Computed values

MgAuP (space group P63/mmc) / MACE-MPA-0 (machine-learned potential) / mean atomic volume 18.4 Å³ per atom
In3Al2P3As2 (space group R3m), under biaxial strain of -1.2% in the (0001) plane / DFT-PBEsol / mean atomic volume 24.0 Å³ per atom
LaFeSi (lanthanum iron silicide) (space group P4/nmm), under biaxial strain of +1.5% in the (100) plane / DFT-PBEsol / mean atomic volume 19.6 Å³ per atom
intermetallic YTi2Co2 (space group I4/mmm) / MACE-MPA-0 (machine-learned potential) / mean atomic volume 17.2 Å³ per atom
Sr2CaMgCl8 (strontium calcium magnesium chloride) (space group Immm) / DFT-HSE06 / mean atomic volume 29.4 Å³ per atom
intermetallic Au3Ag (space group Pmm2) / DFT-HSE06 / mean atomic volume 17.6 Å³ per atom
CsAs4N3O6 (space group P6/mmm) / r2SCAN+D3(BJ) / mean atomic volume 17.1 Å³ per atom
intermetallic Mn2Fe3Co2Pt (space group C2/m), under uniaxial strain of +2.4% in the [001] direction / PET-OMat-S (machine-learned potential) / mean atomic volume 12.6 Å³ per atom
intermetallic Rh4CoNiZn6 (space group I4/mmm) / DFT-PBEsol / mean atomic volume 12.6 Å³ per atom
NbPt3S8 (niobium platinum sulfide) (space group P-3m1) / GFN1-xTB (tight binding) (remark: doubtful: it relaxed to a cell whose proportions differ from the given one's by over 8%) / mean atomic volume 16.4 Å³ per atom
Mg2PbF6 (magnesium lead fluoride) (space group P-31m) / DFT (LDA) / mean atomic volume 13.1 Å³ per atom
intermetallic Ti3Co3Al2 (space group R32) / DFT-HSE06 / mean atomic volume 13.3 Å³ per atom